Simulation summary

## Pr(HCO2)3 (praseodymium(III) formate) (No. 160)
r2SCAN meta-GGA results
root mean square atomic displacement (O, ∥ c, 298 K): 0.104 Å
root mean square atomic displacement (O, ⊥ c, 298 K): 0.125 Å

## Rb2PbPuSe4 (No. 10)
r²SCAN+rVV10 results
√⟨u_a²⟩ of Rb at 298 K: 0.148 Å
Rb rms displacement from equilibrium along b, ⟨u_b²⟩^(1/2), at 298 K: 0.143 Å
root mean square atomic displacement (Rb, ∥ c, 298 K): 0.133 Å
√⟨u_a²⟩ of Pb at 298 K: 0.120 Å
Pb rms displacement from equilibrium along b, ⟨u_b²⟩^(1/2), at 298 K: 0.122 Å
root mean square atomic displacement (Pb, ∥ c, 298 K): 0.123 Å

## FeCuSb (No. 129)
r2SCAN meta-GGA results
root mean square atomic displacement (Fe, ∥ c, 298 K): 0.072 Å
root mean square atomic displacement (Fe, ⊥ c, 298 K): 0.090 Å
root mean square atomic displacement (Cu, ∥ c, 298 K): 0.096 Å
root mean square atomic displacement (Cu, ⊥ c, 298 K): 0.096 Å
root mean square atomic displacement (Sb, ∥ c, 298 K): 0.076 Å
root mean square atomic displacement (Sb, ⊥ c, 298 K): 0.082 Å

## Mg3MnTe4 (No. 31)
r²SCAN+rVV10 results
√⟨u_a²⟩ of Te at 298 K: 0.132 Å
Te rms displacement from equilibrium along b, ⟨u_b²⟩^(1/2), at 298 K: 0.132 Å
root mean square atomic displacement (Te, ∥ c, 298 K): 0.133 Å